Simulation summary

Ce-Co-Ga compound CeCo2Ga2 (I4/mmm) | DFT (r2SCAN) | electronic DOS in a window of about ±0.2 eV centered on the Fermi energy 1.053 states/eV per atom | spin polarisation in the vicinity of the Fermi level 49.24 % | maximum site-projected spin moment 0.573 Bohr magnetons
Au-Pd compound Au3Pd7 (C2/m) | HISS | electronic DOS in a window of about ±0.2 eV centered on the Fermi energy 0.519 states/eV per atom
Ta2Co2Al (P4/mbm), +3% biaxial strain in the (001) plane, other dimensions held | DFT (r2SCAN) (remark: doubtful: the k-mesh, or the interpolation on it, may be too coarse) | electronic DOS in a window of about ±0.2 eV centered on the Fermi energy 0.663 states/eV per atom
Ru-Cu-Ga compound RuCu3Ga5 (I-4m2), at 10 GPa | DFT (r2SCAN) (remark: doubtful) | electronic DOS in a window of about ±0.2 eV centered on the Fermi energy 0.387 states/eV per atom
La-Cu-Al compound LaCuAl (P-6m2), on the lattice of LaPdAl | DFT (r2SCAN) | electronic DOS in a window of about ±0.2 eV centered on the Fermi energy 1.038 states/eV per atom | mean Fermi velocity ⟨vF⟩ 3.135 10⁵ m/s
NbWGe2Si2 (C2/m), at 5 GPa | DFT (r2SCAN) | electronic DOS in a window of about ±0.2 eV centered on the Fermi energy 0.237 states/eV per atom
FeIn2 (Fddd), on the lattice of OsIn2 | DFT (r2SCAN) | electronic DOS in a window of about ±0.2 eV centered on the Fermi energy 0.576 states/eV per atom | spin polarisation in the vicinity of the Fermi level -39.18 % | maximum site-projected spin moment 2.622 Bohr magnetons
Mo-Pd compound Mo3Pd5 (Pmm2) | AM05 | electronic DOS in a window of about ±0.2 eV centered on the Fermi energy 0.818 states/eV per atom
Mn-Co-Ni compound Mn3CoNi4 (P4/mmm), +1.5% biaxial strain in the (001) plane | DFT-PBEsol | electronic DOS in a window of about ±0.2 eV centered on the Fermi energy 1.359 states/eV per atom | spin polarisation in the vicinity of the Fermi level 12.60 % | maximum site-projected spin moment 1.865 Bohr magnetons | mean in-plane normal stress in the tension-positive convention 3.592 GPa
cobalt platinum palladium silicide CoPtPd2Si5 (P3m1), +1.5% uniaxial strain along [0001] | DFT (r2SCAN) | electronic DOS in a window of about ±0.2 eV centered on the Fermi energy 0.341 states/eV per atom | elastic strain energy 1.264 meV atom⁻¹ | σ (uniaxial, tension positive) 1.722 GPa
cesium rubidium copper arsenide CsRbCu4As2 (Pmm2) | WC | electronic DOS in a window of about ±0.2 eV centered on the Fermi energy 0.125 states/eV per atom
Ta-W compound Ta7W (Cmmm), +1% uniaxial strain along [100] | DFT-PBEsol | electronic DOS in a window of about ±0.2 eV centered on the Fermi energy 1.171 states/eV per atom | elastic strain energy 0.930 meV atom⁻¹ | σ (uniaxial, tension positive) 1.723 GPa
HfTa4C3N (Cm), +1% uniaxial strain along [100] | MVS | electronic DOS in a window of about ±0.2 eV centered on the Fermi energy 0.404 states/eV per atom
calcium platinum palladium phosphide Ca2Pt2Pd2P3 (I-4m2) | HSE12s | electronic DOS in a window of about ±0.2 eV centered on the Fermi energy 0.229 states/eV per atom
Hf-Ir compound HfIr8 (I4/mmm) | DFT-PBEsol | electronic DOS in a window of about ±0.2 eV centered on the Fermi energy 1.080 states/eV per atom
Nb-Ru-Co-Ti compound NbRuCoTi (F-43m) | DFT-PBEsol (remark: not the ground state) | electronic DOS in a window of about ±0.2 eV centered on the Fermi energy 0.755 states/eV per atom | mean Fermi velocity ⟨vF⟩ 3.204 10⁵ m/s | spin polarisation in the vicinity of the Fermi level 19.46 % | Hill shear modulus 64.86 GPa | isotropic Young's modulus in the Voigt–Reuss–Hill (VRH) scheme 177.0 GPa | C11 283.3 GPa
tetragonal rutile VO2 | PBEsol+SOC | electronic DOS in a window of about ±0.2 eV centered on the Fermi energy 0.511 states/eV per atom | maximum site-projected spin moment 1.037 Bohr magnetons | largest magnitude of the atomic orbital moment μL 0.025 Bohr magnetons
TiBrI2 (Ama2), +3% uniaxial strain along [010], other dimensions held | r²SCAN+D3(BJ) | electronic DOS in a window of about ±0.2 eV centered on the Fermi energy 0.599 states/eV per atom | spin polarisation in the vicinity of the Fermi level 99.83 % | maximum site-projected spin moment 0.928 Bohr magnetons | elastic strain energy 1.779 meV atom⁻¹ | σ (uniaxial, tension positive) 0.499 GPa
calcium cobalt nickel silicide CaCoNiSi2 (P4_2/mmc) | vdW-DF-C09 | electronic DOS in a window of about ±0.2 eV centered on the Fermi energy 0.716 states/eV per atom
Co-Al-Ni compound Co4Al3Ni3 (P3m1) | DFT (r2SCAN) | electronic DOS in a window of about ±0.2 eV centered on the Fermi energy 0.573 states/eV per atom | spin polarisation in the vicinity of the Fermi level -43.89 % | maximum site-projected spin moment 2.001 Bohr magnetons
Mn-Co-Pd-Pt compound MnCo2Pd4Pt (Fmm2) | DFT (r2SCAN) | electronic DOS in a window of about ±0.2 eV centered on the Fermi energy 0.645 states/eV per atom | spin polarisation in the vicinity of the Fermi level -59.26 % | maximum site-projected spin moment 4.070 Bohr magnetons
Sc-Ir-In compound ScIr2In (Fm-3m) | hybrid DFT (HSE06) | electronic DOS in a window of about ±0.2 eV centered on the Fermi energy 0.085 states/eV per atom
zirconium cobalt palladium germanide Zr2CoPd3Ge3 (Amm2) | hybrid DFT (HSE06) | electronic DOS in a window of about ±0.2 eV centered on the Fermi energy 0.471 states/eV per atom
W-Ni compound WNi7 (Fm-3m), +1.6% uniaxial strain along [111] | DFT-PBEsol | electronic DOS in a window of about ±0.2 eV centered on the Fermi energy 1.149 states/eV per atom | elastic strain energy 3.184 meV atom⁻¹ | σ (uniaxial, tension positive) 5.703 GPa
lead mercury telluride PbHg2Te3 (P-3m1), at 2 GPa | TM | electronic DOS in a window of about ±0.2 eV centered on the Fermi energy 0.292 states/eV per atom
zirconium molybdenum tungsten nitride ZrMoWN3 (Imm2), on the lattice of ZrMoCrN3 | DFT-PBEsol | electronic DOS in a window of about ±0.2 eV centered on the Fermi energy 0.476 states/eV per atom
V-Cu-Al compound VCuAl (P4/nmm), -1.5% biaxial strain in the (100) plane | DFT (r2SCAN) | electronic DOS in a window of about ±0.2 eV centered on the Fermi energy 0.508 states/eV per atom | elastic strain energy 4.436 meV atom⁻¹ | mean in-plane normal stress in the tension-positive convention -3.231 GPa
NiZrGeAs (P4/nmm), +1.5% shear strain between [110] and [001] | DFT-PBEsol | electronic DOS in a window of about ±0.2 eV centered on the Fermi energy 0.766 states/eV per atom | spin polarisation in the vicinity of the Fermi level -15.54 % | maximum site-projected spin moment 0.115 Bohr magnetons | elastic strain energy 1.084 meV atom⁻¹ | shear stress σs 1.488 GPa
Ru-Pt-Al compound Ru2PtAl3 (Cmmm) | DFT-PBEsol (remark: doubtful: the average over energy may be far from the value at the Fermi level itself, and can even change the other way) | electronic DOS in a window of about ±0.2 eV centered on the Fermi energy 0.283 states/eV per atom
NbPtSe2Te2 (P-3m1) | PBEsol+SOC | electronic DOS in a window of about ±0.2 eV centered on the Fermi energy 0.466 states/eV per atom
Fe3CoPdMn (P3m1), at 5 GPa | hybrid DFT (HSE06) | electronic DOS in a window of about ±0.2 eV centered on the Fermi energy 0.525 states/eV per atom | spin polarisation in the vicinity of the Fermi level -54.05 % | maximum site-projected spin moment 4.020 Bohr magnetons
Au-Sn compound Au5Sn (R32), +4.5% shear strain between [0001] and [1-100] | DFT (LDA) | electronic DOS in a window of about ±0.2 eV centered on the Fermi energy 0.290 states/eV per atom